The (100) surface of TaNbIn (space group I4mm) (6.9 Å film) was studied in r2SCAN+rVV10+SOC, where its WF equals 3.6 eV.

Within r²SCAN, a (10-10)-oriented slab of Mo2Zn (approximately 12 Å thick, {211} in cubic notation, with niobium replacing the outermost molybdenum) (remark: doubtful) is found to have a WF of 3.6 eV.

The (001) surface of NiAu2CuSn2 (space group Immm) (12.7 Å film) was studied in SCAN+rVV10, where its WF equals 4.7 eV.

Within r²SCAN, a neutral vanadium-site vacancy (site 3 of 3) in a sheet of WV3Se8 (supercell of 36 atoms) is found to have a WF of 5.3 eV.

A two-dimensional crystal of VNi2Te3 (space group P21/m) (2-layer slab) was studied in LDA, where its WF equals 4.8 eV.

CeIr2Sn2(1 0 0) (space group P4/nmm) (4.4 Å thick layer) was studied in HISS (remark: doubtful), where its WF equals 3.8 eV.

Rh3Pt7(1 0 0) (space group C2/m) (20.6 Å thick layer) was studied in SOGGA, where its WF equals 4.9 eV.

The (10-11) surface of Mg7In2 (space group P-31m) (8.1 Å film) was studied in WC, where its WF equals 3.4 eV.

Ru2AgCu3(0 1 0) (space group Amm2) (7.5 Å thick layer) was studied in HISS, where its WF equals 4.5 eV.

GaAl5(11-20) (space group P-6m2) (5.7 Å thick layer) was studied in HSE (remark: doubtful), where its WF equals 4.0 eV.

Within GGA-PBEsol, a (110)-oriented slab of ZrTiCu (approximately 9 Å thick, with Au on the outermost Cu sites) is found to have a WF of 4.1 eV.

Within r²SCAN, the (110) surface of TbPtSb (space group F-43m) (4.6 Å film) (remark: doubtful: the cell isn't fully relaxed) is found to have a WF of 3.5 eV.

The (100) surface of Ag4Zn3 (space group I4/mmm) (6.1 Å film) was studied in HISS (remark: doubtful: the cells may differ in a second way, such as a distortion that only some of them made, so their differences needn't come from the stated change), where its WF equals 4.2 eV.

Within HISS, TaMo2(1 1 0) (space group P4/mmm) (6.7 Å thick layer) is found to have a WF of 4.8 eV.

A two-dimensional crystal of NbPtS2Se2 (space group Pm) (3-layer slab) was studied in HSEsol (remark: doubtful), where its WF equals 5.2 eV.

Within HSE, RhAu8(0 0 1) (space group I4/mmm) (4.1 Å thick layer) is found to have a WF of 5.3 eV.

Within HSEsol, a (110) film of TiCo2Si (about 8 Å thick, with Rh for the outermost Co) (remark: doubtful) is found to have a WF of 4.4 eV.

Within r2SCAN+D3(BJ)-ATM+SOC, Pt4Au5(1 1 0) (space group I4/mmm) (12.1 Å thick layer) is found to have a WF of 5.6 eV.

Y6Rh5Pd(0 1 0) (space group Cmmm) (14.4 Å thick layer) was studied in vdW-DF3-opt2, where its WF equals 3.7 eV.

A (10-11) film of MgZr2 (about 14 Å thick, with In for the outermost Mg) was studied in TM, where its WF equals 3.9 eV.

Within HSE12s, the (100) surface of MgZrRh (space group P4/nmm) (6.5 Å film) is found to have a WF of 3.3 eV.

TaNbC2(11-20) (space group R3m) (9.3 Å thick layer) was studied in HSE12s+SOC, where its WF equals 3.9 eV.

Within r²SCAN, a (100) film of BaPt2Zn4 (about 8 Å thick (on the ordered crystal's own axes)) is found to have a WF of 3.9 eV.

MgScCu2Ga2(11-20) (space group P-3m1) (4.2 Å thick layer) was studied in GGA-PBEsol, where its WF equals 4.3 eV.